With hybrid DFT (HSE06), we obtain for the Li–Mg complex (Li_Zn–Mg_Zn) in wurtzite zinc oxide (charge 0, spin 1/2, about Cs symmetry, nucleus: Zn with 4 O at 1.94 to 2.01 Å, 2.01 Å from the atom with the most spin, mean of 2 alike) (remark: the isotropic part lacks core polarization) an a_iso(⁶⁷Zn) of -20.8 MHz and a ⁶⁷Zn anisotropic hyperfine constant b (A∥ = a + 2b) of -2.11 MHz.